According to r2SCAN, rhombohedral Sc4Ga3 (R-3) has a shear elastic modulus of 40.1 GPa, a Young's modulus of 103 GPa, a Poisson's ratio ν of 0.28, a theoretical density of 4.74 g/cm^3, an incompressibility K of 79.2 GPa and a universal anisotropic index of 1.4.
At the r2SCAN+rVV10 level, trigonal KNaRuCl6 (P-31c) shows an EFG Vzz (Cl) of 18.4 ×10²¹ V/m², an asymmetry parameter of the electric field gradient at Cl of 0.26, a magnitude of the Cl quadrupole coupling constant of 36.3 MHz and a highest zero-field quadrupole resonance frequency of the Cl nuclei of 18.3 MHz.
According to r2SCAN+rVV10, NaTlSr2Cl6 (R3) has a me* (∥ ab) of 1.2 m0 and a conduction-band effective mass along c of 1.1 m0.
At the r2SCAN level, tetragonal LaScRu (P4/nmm) shows a DOS at EF of 0.68 per eV per atom.
According to r2SCAN, tetragonal YRe4B4 (P42/nmc) has a D(EF) with spin-orbit interaction of 0.61 per eV per atom.
According to r2SCAN, tetragonal AcCoGeH (P4/nmm) has a DOS at EF of 0.40 per eV per atom.
According to r2SCAN, trigonal Rb3NaPu2O9 (P-3m1) has an n-type DOS effective mass of 7.8 m0, a Nc at 300 K of 5.5e+20 cm^-3, an energy separation to the next conduction band of the same spin of 0.00 eV, a hole effective mass of 3.8 m0, a hole density-of-states effective mass of 8.7 m0 and a valence band effective density of states Nv at 300 K of 6.4e+20 cm^-3.
According to r2SCAN, triclinic BaAgHgF6 (P1) has a me* of 28.00 m0.